B2NP, 2D slab by r²SCAN (remark: without LO-TO splitting) → top zone-centre optical mode 1182 cm⁻¹
LiUO3 [R-3c] by r²SCAN (remark: doubtful; without LO-TO splitting) → top zone-centre optical mode 749 cm⁻¹
AgRhSe2 [R-3m, rhombohedral] by GGA-PBEsol (remark: without LO-TO splitting) → top zone-centre optical mode 216 cm⁻¹
MgTiBr6 [R-3] by r²SCAN (remark: without LO-TO splitting) → top zone-centre optical mode 265 cm⁻¹
Li3NbSeTe3 [R3m, rhombohedral] by MACE-MPA-0+D3(BJ) (machine-learned potential) (remark: without LO-TO splitting) → top zone-centre optical mode 417 cm⁻¹
Nb2CuAl3 [R-3m, rhombohedral] by N12 (remark: without LO-TO splitting) → top zone-centre optical mode 550 cm⁻¹
WIrCu4 [F-43m] by LDA (remark: without LO-TO splitting) → top zone-centre optical mode 451 cm⁻¹
Mo2Sb3 [R-3c, rhombohedral] by MACE-MPA-0 (machine-learned potential) (remark: without LO-TO splitting) → top zone-centre optical mode 208 cm⁻¹
HfZrSi2 [P4/mmm, tetragonal], uniaxially strained by +1% along [100] by GGA-PBEsol (remark: without LO-TO splitting) → top zone-centre optical mode 366 cm⁻¹
C6H21AlN3P [Cc, monoclinic] by rVV10 (remark: without LO-TO splitting) → top zone-centre optical mode 3056 cm⁻¹
Y4Co3Pt [P4/mmm, tetragonal] by MACE-MPA-0 (machine-learned potential) (remark: without LO-TO splitting) → top zone-centre optical mode 173 cm⁻¹
C10H6Cl2N2S2 [P-1, triclinic], under an applied pressure of 4 GPa by rVV10 (remark: without LO-TO splitting) → top zone-centre optical mode 3193 cm⁻¹
BaGa2GeO6 [R-3, rhombohedral] by SevenNet-l3i5 (machine-learned potential) (remark: without LO-TO splitting) → top zone-centre optical mode 598 cm⁻¹
dicesium oxide, 2D slab by GGA-PBEsol (remark: without LO-TO splitting) → top zone-centre optical mode 322 cm⁻¹
NpCuSbO [P4/nmm] by MACE-MPA-0 (machine-learned potential) (remark: without LO-TO splitting) → top zone-centre optical mode 382 cm⁻¹
In5AlNAs5 [Cm, monoclinic] by PET-OMat-S (machine-learned potential) (remark: without LO-TO splitting) → top zone-centre optical mode 605 cm⁻¹